First-principles data

compound & space group & case & method & remark & result \\
\hline
a-InGaZnO4 (cooled at 3 K/ps) with interstitial H & - & charge -1, as a hydroxyl whose O is bonded to Ga at 1.96 Å, Ga at 2.00 Å, with the next O 2.19 Å from H & r²SCAN & a learned potential made the glass; this method's wavenumbers just missed their lab check & harmonic O–H stretch wavenumber 3615 cm⁻¹; O-H bond length 0.971 Å; Bader net charge on hydrogen 0.58 e \\
monoclinic HfO2 & P21/c & molybdenum interstitial (Mo_{i}), net spin 1 μB at charge +3 and 2 μB at charge +2, in a metastable form at charge +2 & DD-r2SCAN & a lower electronic state was found; the host also self-traps holes; such barriers missed their lab check, and real ones can be far lower & classical hole capture barrier at charge +2 from the configuration coordinate diagram 2.22 eV; E_b (Marcus), hole capture, q = +2 0.76 eV \\
the reaction H2* → 2 H* on Mo(110) precovered with 2.3 PhEt per nm² & - & 1.75 nm² cell, PhEt: ethylbenzene & harmonic transition-state theory on rev-vdW-DF2 & this method missed its lab check on clean surfaces' barriers & common logarithm of the rate constant of the back reaction in s⁻¹ per site, at 300 °C and unit coverages 4.9; log₁₀ of the reaction probability per gas-surface collision at 300 °C, without blocking by the layer 0.0 \\
α-cristobalite SiO2(101) with 4.9 single silanols per nm² & - & reaction O-Si(nPr)Cl2* + H2O → O-SiCl2(OH)* + C3H8 (co-reactant's ligand exchange; following O-H* + Si(nPr)Cl3 → O-Si(nPr)Cl2* + HCl; the grafted Si is bonded to one O of the surface), 1.63 nm² cell & r2SCAN+rVV10 & - & d(H–C) at the TS (bond formed) 1.39 Å; d(Si–O) at the TS (bond formed) 1.72 Å; d(O–H) at the TS (bond cleaved) 1.23 Å; d(Si–C) at the TS (bond cleaved) 2.12 Å; lower bound on ν_imag at the transition state 1303 cm⁻¹ \\
Al3Lu & Pm-3m & Lu on Al's site paired with one Al vacancy & r²SCAN & not checked against measurements & binding energy E_b for Al vacancy and Lu on Al's site (isolated defects minus complex) 0.26 eV \\
clean Si(001)-2×1 & - & reaction PH2C(CH3)3(g) → PHC(CH3)3* + H* (dissociative adsorption) at neighbouring atoms of two dimers in one row (bare Si and bare Si), 2.36 nm² cell & RPBE//r2SCAN+rVV10 & r2SCAN+rVV10 missed its lab check on barriers; the path was followed in a higher electronic state & forward reaction barrier from the adsorbed state 0.46 eV; transition-state energy relative to the separated reactants -0.39 eV; ΔE‡_rev 0.76 eV \\
dissociation of adsorbed SiHF into adsorbed SiF and adsorbed H on the Ru/Si-terminated (110) surface of CsCl-type RuSi & - & - & r2SCAN+rVV10//rev-vdW-DF2 & not checked against measurements & reaction energy with each species adsorbed separately -0.03 eV \\
(0001)-oriented β-Si3N4 functionalized with OH (6.0 nm⁻²) and NH (6.0 nm⁻²) & - & ordered monolayer of the silanetriol C18H40O3Si (O-H* + R-Si(OH)3 → O-Si(OH)2R* + H2O, R = octadecyl), 2 molecules per nm², 1 per cell & rev-vdW-DF2 & this kind of calculation missed its lab check; such tilts were far too large; the silanes aren't cross-linked & tail tilt angle θ from the surface normal 69 deg \\
clean Ru(0001) surface & - & reaction [C6H5N]H* + Ru(dmpd)2 → [C6H5N]Ru(dmpd)* + Hdmpd (Ru(dmpd)2 = bis(2,4-dimethylpentadienyl)ruthenium) at a full inhibitor layer of aniline (bound by aniline → C6H6N* + ½ H2; 1.9 per nm²), 1.57 nm² cell & rev-vdW-DF2//r2SCAN+rVV10 & not checked against measurements; a spectator ligand has slipped on or left its metal & transition-state energy relative to the separated reactants 1.54 eV; transition-state energy relative to the adsorbed state 2.45 eV; ΔE_rxn (separated reactants → separated products) -0.38 eV \\
Si0.5Ge0.5(100)-(2×1), with one F on each dimer atom & - & etch step H(g) → H (on its neighbour Si), with the surface's Ge-Si parted (the first reaction of H• near the Ge-Si back bond of (*Si)2(*SiF)GeF), at a site where one Si atom starts bonded to Si at 2.35, Ge at 2.39, Ge at 2.40, Ge at 2.40 Å, 1.22 nm² cell & HSE06-D3(BJ)//r2SCAN+rVV10 & not checked against measurements; one random arrangement of the alloy & reaction energy relative to the separated reactants -1.10 eV \\
free pair of neutral technetium and cadmium atoms & - & lowest electronic state found, classical scattering by the repulsive part of the potential, by centre-of-mass energy & scalar-relativistic PBE0 & not checked against measurements & diffusion cross section at 100 eV 5.11 Å²; diffusion cross section at 300 eV 3.20 Å²; diffusion cross section at 1000 eV 1.83 Å²; diffusion cross section at 3000 eV 1.01 Å² \\
the gas-phase dissociative ionization e⁻ + Ti(NMe2)2(OH) → Ti(NMe2)2⁺ + OH + 2 e⁻ & - & - & ωB97M-V//ωB97X-D3(BJ) & not checked against measurements & minimum energy thermochemically required for the reaction at 0 K 10.98 eV \\
clean Cu(111) surface & - & bis(ethylcyclopentadienyl)ruthenium adsorbed on a full inhibitor layer of butanethiol (bound by BuSH → C4H9S* + ½ H2; 6.1 per nm²), less one molecule per cell,, 1.48 nm² cell & transition-state theory on optB88-vdW//r2SCAN+rVV10 & not checked against measurements; with estimated vibrations & Arrhenius activation energy of molecular desorption at 250 °C 0.92 eV; log10 of the molecular desorption rate constant in s⁻¹ at 150 °C 7.3; log10 of the molecular desorption rate constant in s⁻¹ at 250 °C 9.4; log10 of the molecular desorption rate constant in s⁻¹ at 350 °C 10.8 \\
CHCHCCHCH adsorbate on PtSi(011) with Si termination, indexed with axes b < a < c & - & - & RPBE//rev-vdW-DF2 & the same calculation in rev-vdW-DF2 missed its lab check & reaction energy of formation from gaseous CH4 and gaseous H2 6.98 eV \\
bixbyite In2O3 & Ia-3 & Si on In's site next to interstitial O, charge +2, spin 1/2, on the In site with 6 O at a mean 2.19 Å, about C1 symmetry, nucleus: In with 6 O at 2.11 to 2.21 Å, 4.47 Å from the atom with the most spin & HSE06 & the isotropic part lacks core polarization & ¹¹⁵In hyperfine A-tensor eigenvalue with the smallest absolute value -16.5 MHz; A(¹¹⁵In) principal value (second largest in magnitude) -21.0 MHz; A(¹¹⁵In) principal value (largest in magnitude) -21.3 MHz \\
4H-SiC & P63mc & aluminum substitutional on silicon complexed with a silicon monovacancy (Al_{Si}–V_{Si}), in the lowest form on its migration path & HSE06 & a rival form or path lies close; the pair may not be bound; not checked against measurements & ΔV_rel (q = -1, E_F = E_V) -5.4 Å3; ΔV_rel (q = -1, E_F = E_C) -5.8 Å3 \\